| Formula | Space group | Case | Theory | Result |
|---|---|---|---|---|
| hexagonal GaNb$_3$C$_2$ | P6$_3$/mmc, No. 194 | (0001) face | the study of adsorption in the RPA (on RPBE's orbitals and structures) | energy of CO on one atom less that at its best other site, in the RPA 0.65 eV |
| Ru3Ir5 | I-4m2 | - | r2SCAN meta-GGA | volume 13.9 Å³ per atom |
| rhombohedral GaCo$_4$Mn$_3$ | R-3m, No. 166 | - | r2SCAN meta-GGA | bulk modulus 174 GPa |
| CsCl-type LuCd | Pm-3m | - | r2SCAN meta-GGA | density 9.82 g/cm³; energy above competing phases -105 meV/atom; cohesive energy 3.02 eV/atom; states at Fermi level 0.60 per eV per atom |
| MnFeGaO4 | Imma | - | r2SCAN meta-GGA | density 5.38 g/cm³; energy above competing phases 15 meV/atom; cohesive energy 5.07 eV/atom |
| hexagonal Nb$_6$InTe$_3$Se$_5$ | P-6, No. 174 | - | r2SCAN+rVV10 | bulk modulus 85 GPa |
| monoclinic SbAs$_3$Te$_6$ | P2$_1$/m, No. 11 | - | r2SCAN+rVV10 | volume 31.3 Å³ per atom |
| tetragonal Cu$_3$Pd$_4$Ge | I4/mmm, No. 139 | (101) face | r2SCAN meta-GGA | surface energy 1.57 J/m² |